| Compound | Symmetry | System | Method | Remark | Result |
|---|---|---|---|---|---|
| MgCd₂ZnO₄ | P3m1, trigonal | +2.4% (101̄0) biaxial strain, out-of-plane dimension fixed | GGA-PBEsol | - | strain-induced change in total energy 11.59 meV/atom; mean in-plane normal stress in the tension-positive convention 5.643 GPa |
| MoPt₂ | Immm, orthorhombic | [001]–[010] shear strain: +4.5% | EAM (force field) | - | strain-induced change in total energy 5.186 meV/atom; shear stress 2.418 GPa |
| CuInSe2 | Pmn21 | -2% biaxial strain in the (010) plane | SevenNet-l3i5 (machine-learned potential) | - | strain-induced change in total energy 4.880 meV/atom; mean in-plane normal stress in the tension-positive convention -1.492 GPa |
| K₂PdC₂ | P3̄m1, trigonal | -1.2% uniaxial deformation along [0001] | PET-MAD-S 1.6 (machine-learned potential) | - | strain-induced change in total energy 3.107 meV/atom; uniaxial stress (tension positive) -3.441 GPa |
| TiTaW₂ | P3̄m1, trigonal | -1% uniaxial deformation along [112̄0] | EAM (force field) | - | strain-induced change in total energy 1.413 meV/atom; uniaxial stress (tension positive) -2.699 GPa |
| GeScSb₃S₇ | P3m1, trigonal | -2% uniaxial deformation along [0001] | LDA | - | strain-induced change in total energy 1.296 meV/atom; uniaxial stress (tension positive) -1.002 GPa |
| LiAg2 | Fd-3m | -2% biaxial strain in the (001) plane | MACE-MPA-0 (machine-learned potential) | - | strain-induced change in total energy 3.222 meV/atom; mean in-plane normal stress in the tension-positive convention -1.328 GPa |
| Al3V3N8 | P-6 | +1.6% uniaxial strain along [1-100] | GGA-PBEsol | - | strain-induced change in total energy 1.140 meV/atom; uniaxial stress (tension positive) 1.908 GPa |
| Zn₅Se₄Te | I4̄m2, tetragonal | -1% biaxial strain parallel to (100) | PBE+D3(BJ) | - | strain-induced change in total energy 1.643 meV/atom; mean in-plane normal stress in the tension-positive convention -1.141 GPa |
| Mg2ZnO3 | P-3m1 | +2% biaxial strain in the (0001) plane | PET-OMAD-S (machine-learned potential) | - | strain-induced change in total energy 6.062 meV/atom; mean in-plane normal stress in the tension-positive convention 4.155 GPa |
| Al3P2As | Imm2 | -2.25% uniaxial strain along [001] | PET-OMat-S (machine-learned potential) | - | strain-induced change in total energy 2.618 meV/atom; uniaxial stress (tension positive) -1.682 GPa |
| CsTlPb2F6 | R3 | -0.5% biaxial strain in the (0001) plane | GGA-PBE | - | strain-induced change in total energy 0.233 meV/atom; mean in-plane normal stress in the tension-positive convention -0.225 GPa |
| SiO2 | Pna21 | -2.25% uniaxial strain along [001] | Tersoff (force field) | - | strain-induced change in total energy 2.275 meV/atom; uniaxial stress (tension positive) -2.024 GPa |
| defect chalcopyrite CdAl₂Te₄ | - | -3% biaxial strain parallel to (001) | PET-OMat-S (machine-learned potential) | - | strain-induced change in total energy 6.952 meV/atom; mean in-plane normal stress in the tension-positive convention -1.149 GPa |
| ScMg₂Se₃F | P6̄m2, hexagonal | -3% biaxial strain parallel to (0001) | GGA-PBEsol | - | strain-induced change in total energy 20.29 meV/atom; mean in-plane normal stress in the tension-positive convention -6.191 GPa |
| YMnCo | Imma, orthorhombic | +1% biaxial strain parallel to (001) | MACE-MPA-0 (machine-learned potential) | - | strain-induced change in total energy 0.825 meV/atom; mean in-plane normal stress in the tension-positive convention 0.791 GPa |
| CuAu-ordered Ga₂PAs | P4̄m2, tetragonal | -0.5% uniaxial deformation along [001] | GGA-PBEsol | - | strain-induced change in total energy 0.166 meV/atom; uniaxial stress (tension positive) -0.438 GPa |
| Hf₂CN | R3̄m, rhombohedral | +0.5% uniaxial deformation along [100] | CHGNet 0.3.0 (machine-learned potential) | - | strain-induced change in total energy 0.246 meV/atom; uniaxial stress (tension positive) 1.216 GPa |
| O1-NiO₂ | P3̄m1, trigonal | -0.5% biaxial strain parallel to (0001) | LDA | - | strain-induced change in total energy 0.666 meV/atom; mean in-plane normal stress in the tension-positive convention -2.446 GPa |
| Fe₂CoPdNi₄ | C2/m, monoclinic | +0.75% uniaxial deformation along [010] | MACE-MPA-0 (machine-learned potential) | - | strain-induced change in total energy 0.325 meV/atom; uniaxial stress (tension positive) 1.173 GPa |
| orthorhombic perovskite TiFeO₃ | - | +1% biaxial strain parallel to (100) | SevenNet-l3i5 (machine-learned potential) | not the ground state | strain-induced change in total energy 1.678 meV/atom; mean in-plane normal stress in the tension-positive convention 2.566 GPa |
| GaAl₂P₃ | I4̄m2, tetragonal | -1% biaxial strain parallel to (100) | MACE-MPA-0 (machine-learned potential) | - | strain-induced change in total energy 2.280 meV/atom; mean in-plane normal stress in the tension-positive convention -1.764 GPa |
| TaNbAl₆ | P4/mmm, tetragonal | -0.5% biaxial strain parallel to (001) | MACE-MPA-0 (machine-learned potential) | - | strain-induced change in total energy 0.949 meV/atom; mean in-plane normal stress in the tension-positive convention -2.004 GPa |
| Pb2ZrTiO6 | P4mm | -1.2% biaxial strain in the (100) plane | CHGNet 0.3.0 (machine-learned potential) | - | strain-induced change in total energy 1.822 meV/atom; mean in-plane normal stress in the tension-positive convention -1.696 GPa |
| GaAl₃PSbAs₂ | Amm2, orthorhombic | +3.6% (001) biaxial strain, out-of-plane dimension fixed | GGA-PBE | - | strain-induced change in total energy 26.20 meV/atom; mean in-plane normal stress in the tension-positive convention 4.442 GPa |
| ZnTe | F-43m | -1.5% uniaxial strain along [110] | GGA-PBE | - | strain-induced change in total energy 1.358 meV/atom; uniaxial stress (tension positive) -0.921 GPa |
| NaLiAu2Ge2 | Imm2 | +2.4% biaxial strain in the (100) plane, other dimensions held | PET-OMat-S (machine-learned potential) | - | strain-induced change in total energy 7.391 meV/atom; mean in-plane normal stress in the tension-positive convention 2.307 GPa |
| MgZnO₂ | P3m1, trigonal | -0.75% biaxial strain parallel to (0001) | PET-OMAD-S (machine-learned potential) | - | strain-induced change in total energy 0.825 meV/atom; mean in-plane normal stress in the tension-positive convention -1.530 GPa |
| HfTiV₂O₈ | Cm, monoclinic | -1.2% biaxial strain parallel to (010) | PET-OMat-S (machine-learned potential) | - | strain-induced change in total energy 3.511 meV/atom; mean in-plane normal stress in the tension-positive convention -3.992 GPa |
| Sn₃SSeTe | I4mm, tetragonal | -2% biaxial strain parallel to (100) | GGA-PBEsol | - | strain-induced change in total energy 4.506 meV/atom; mean in-plane normal stress in the tension-positive convention -1.271 GPa |
| tetragonal HfO₂ | - | +1.2% uniaxial deformation along [001] | GGA-PBEsol | - | strain-induced change in total energy 1.348 meV/atom; uniaxial stress (tension positive) 3.628 GPa |
| K₂TaNbO₆ | Pmm2, orthorhombic | [001]–[100] shear strain: +2.4% | PET-OMAD-S (machine-learned potential) | doubtful: the cells may differ in a second way, such as a distortion that only some of them made, so their differences needn't come from the stated change | strain-induced change in total energy 1.547 meV/atom; shear stress 2.009 GPa |